DFT results

* HfZrO$_4$ (Pc), V$_{O}$-La$_{Hf}$ associate, polar orthorhombic phase, Hf and Zr in alternate (001) planes, charge -2, spin 1/2, on the O site with 2 Hf and 1 Zr at a mean 2.11 Å, about C1 symmetry, nucleus: Zr with 6 O at 2.05 to 2.38 Å, 5.06 Å from the atom with the most spin: r2SCAN on HSE06 geometries (remark: hardly checked against measurements for such a metal; much of the isotropic part may be the PAW potential's error; the isotropic part is numerically unsure by about 3 MHz; the orbital term is left out, and may be large; the isotropic part lacks core polarization; in a test radical the isotropic part was over 25% off the all-electron value) isotropic ⁹¹Zr hyperfine coupling a 20.6 MHz